Simulation summary

With MACE-MPA-0 (machine-learned potential), we obtain for BaSrNi2Ru2Ge4 (space group C222) a K_0 of 57 GPa.
Calculations on ScZrTi2P2 (space group I4mm) with HSE06 (remark: doubtful: it includes the strain energy of another functional's geometry) yield an E_form of -1.28 eV/atom.
Calculations on PtPb (space group P63/mmc) with r2SCAN yield a cell parameter a of 4.316 Å, a c-axis lattice parameter of 5.526 Å, a density of 14.98 g/cm3, an average nearest-neighbour interatomic distance of 2.806 Å and a mean Pb–neighbor distance (6 nearest neighbors) of 2.849 Å. In the lab, it shows a = 4.25, c = 5.46 Å (NiAs type (B8)).
With PBEsol, we obtain for Cs2KRbSe2 (space group P-4m2) a static dielectric constant κ of 6.8.